M-phase (P21/c) Hf0.5Zr0.5O2 (-111) film with 6 layers of metal ions and vacuum on both sides, Hf and Zr in alternate planes, bare, doped with 1 Si for Hf per 44 Å² cell, dopants in the outermost cation layer / LDA on r2SCAN+rVV10 geometries (remark: the same calculation in r2SCAN+rVV10 missed its lab check) / silicon segregation energy ΔE_seg (zero at the film center, negative = more stable): -1.105 eV per Si
unsupported 6-cation-layer (001) slab cleaved from ferroelectric o-ZrO2 (Pca21), polar axis along c, 1×2 supercell (53 Å²) with 2 OH⁻ adsorbed on the positive surface and 2 H⁺ on the negative, 1 Si substituting for Zr in the positive surface's outermost cation layer / LDA on r2SCAN+rVV10 geometries (remark: the same calculation in r2SCAN+rVV10 missed its lab check) / silicon segregation energy ΔE_seg (zero at the film center, negative = more stable): -1.141 eV per Si
unsupported 6-cation-layer (001) slab cleaved from ferroelectric o-HfO2 (Pca21), silicon substituted for hafnium in the surface cation layer on the negative polar side, 1 per 52 Å² (1×2) cell, each cell with 2 OH⁻ added on the positive side and 2 H⁺ on the negative, polar axis along c / PBEsol on r2SCAN+rVV10 geometries (remark: the same calculation in r2SCAN+rVV10 missed its lab check; includes a lasting rearrangement of the host) / silicon segregation energy ΔE_seg (zero at the film center, negative = more stable): -2.129 eV per Si